Calculated properties

DFT-PBEsol run on CuAl2 in Fm-3m, on the lattice of AuAl2 finished: near-Fermi-level density of states (DOS, window half-width ≈ 0.2 eV) = 0.319 states/eV per atom, ⟨vF⟩ = 10.89 10⁵ m/s
LDA (VWN) run on Ti-Al compound TiAl3 in I4/mmm, lattice parameters set to ZrAl3 values finished: near-Fermi-level density of states (DOS, window half-width ≈ 0.2 eV) = 0.382 states/eV per atom
DFT (LDA) run on tantalum carbide (TaC) in P-62m finished: near-Fermi-level density of states (DOS, window half-width ≈ 0.2 eV) = 0.621 states/eV per atom, isotropic shear modulus μ (Hill approximation) = 69.44 GPa, aggregate Young's modulus Y (VRH) = 192.9 GPa, elastic stiffness constant C11 = 312.9 GPa, elastic stiffness constant C12 = 269.7 GPa, elastic stiffness constant C13 = 233.4 GPa [lab value: TaC (B1, Fm-3m): shear modulus 220 GPa (300 K); TaC (Fm-3m): Young's modulus 560 GPa]
DFT-PBEsol run on IrPdGe2 in Pmc21 finished: near-Fermi-level density of states (DOS, window half-width ≈ 0.2 eV) = 0.186 states/eV per atom
SCAN run on CuGeSeTe in P4/mmm finished: near-Fermi-level density of states (DOS, window half-width ≈ 0.2 eV) = 0.445 states/eV per atom, ⟨vF⟩ = 6.298 10⁵ m/s
DFT (r2SCAN) run on CrNbC2 in P-6m2 finished: near-Fermi-level density of states (DOS, window half-width ≈ 0.2 eV) = 0.578 states/eV per atom, ⟨vF⟩ = 3.052 10⁵ m/s
DFT-PBE run on TaSnSe4, sheet finished: near-Fermi-level density of states (DOS, window half-width ≈ 0.2 eV) = 0.268 states/eV per atom
DFT-PBE run on Ag-Cu-Sn compound Ag3Cu3Sn2 in Pm, -1% uniaxial deformation along [001] finished: near-Fermi-level density of states (DOS, window half-width ≈ 0.2 eV) = 0.259 states/eV per atom, total energy per atom referenced to zero strain = 0.175 meV/atom, uniaxial stress (tension positive) = -0.277 GPa
DFT-PBE run on Sr2IrCoO6 in I4/m finished: near-Fermi-level density of states (DOS, window half-width ≈ 0.2 eV) = 0.456 states/eV per atom, spin polarization near the Fermi level = -58.78 %, max. atomic spin moment ms = 2.777 Bohr magnetons
DFT-PBE run on CdIn2SnSb4 in Cm (remark: doubtful) finished: near-Fermi-level density of states (DOS, window half-width ≈ 0.2 eV) = 0.043 states/eV per atom
DFT (r2SCAN) run on Co-Cu compound CoCu2 in P-3m1, lattice parameters set to PtCu2 values finished: near-Fermi-level density of states (DOS, window half-width ≈ 0.2 eV) = 0.716 states/eV per atom, ⟨vF⟩ = 4.011 10⁵ m/s, spin polarization near the Fermi level = -57.18 %, max. atomic spin moment ms = 2.062 Bohr magnetons
r²SCAN+rVV10 run on ordered TiTa0.5Nb0.5Ru2 in P4/mmm, -2% uniaxial deformation along [110] finished: near-Fermi-level density of states (DOS, window half-width ≈ 0.2 eV) = 0.773 states/eV per atom
DFT (LDA) run on TaNb2 in Fmmm, -0.8% biaxial strain in the (001) plane finished: near-Fermi-level density of states (DOS, window half-width ≈ 0.2 eV) = 1.469 states/eV per atom, ⟨vF⟩ = 4.654 10⁵ m/s
LAK run on ordered Zr0.5Ti0.5N in R-3m finished: near-Fermi-level density of states (DOS, window half-width ≈ 0.2 eV) = 0.392 states/eV per atom, ⟨vF⟩ = 6.776 10⁵ m/s
revPBE run on titanium niobium germanide (TiNbGe2) in Cmmm finished: near-Fermi-level density of states (DOS, window half-width ≈ 0.2 eV) = 0.513 states/eV per atom, ⟨vF⟩ = 4.178 10⁵ m/s
revPBE run on O6SbSr2V in P4/mmm finished: near-Fermi-level density of states (DOS, window half-width ≈ 0.2 eV) = 0.236 states/eV per atom, spin polarization near the Fermi level = 78.82 %, max. atomic spin moment ms = 1.442 Bohr magnetons
DFT (r2SCAN) run on Hf3TiN4 in Pm-3m, +1.2% uniaxial strain along [111] finished: near-Fermi-level density of states (DOS, window half-width ≈ 0.2 eV) = 0.357 states/eV per atom
DFT (r2SCAN) run on CoGePd3Si3 in Pm, (001)-plane biaxial strain: +2% finished: near-Fermi-level density of states (DOS, window half-width ≈ 0.2 eV) = 0.264 states/eV per atom
DFT-PBEsol run on CsCl-type BeNi finished: near-Fermi-level density of states (DOS, window half-width ≈ 0.2 eV) = 0.482 states/eV per atom, ⟨vF⟩ = 4.552 10⁵ m/s, directionally averaged bare plasma frequency = 6.583 eV, directionally averaged resistivity–mean free path product = 6.650 10⁻¹⁶ Ω m²
DFT-PBE run on Ag-Ga compound Ag2Ga in P-62m, ε_biax = +1% in the (0001) plane, all other strains zero (remark: doubtful) finished: near-Fermi-level density of states (DOS, window half-width ≈ 0.2 eV) = 0.301 states/eV per atom
DFT (r2SCAN) run on iridium arsenide (IrAs) in P63/mmc, lattice parameters set to CoAs values finished: near-Fermi-level density of states (DOS, window half-width ≈ 0.2 eV) = 0.383 states/eV per atom, ⟨vF⟩ = 8.919 10⁵ m/s
DFT (r2SCAN) run on titanium tantalum nitride (TiTaN2) in P3m1, ε_biax = +2.4% in the (0001) plane, all other strains zero finished: near-Fermi-level density of states (DOS, window half-width ≈ 0.2 eV) = 0.673 states/eV per atom, ⟨vF⟩ = 2.845 10⁵ m/s, total energy per atom referenced to zero strain = 19.48 meV/atom, average of the two in-plane principal stresses (tension taken as positive) = 10.21 GPa
DFT-PBE run on CoGePtSi in Pm finished: near-Fermi-level density of states (DOS, window half-width ≈ 0.2 eV) = 0.251 states/eV per atom
DFT-PBE run on Mo-V compound MoV in Cmmm finished: near-Fermi-level density of states (DOS, window half-width ≈ 0.2 eV) = 0.878 states/eV per atom, ⟨vF⟩ = 5.072 10⁵ m/s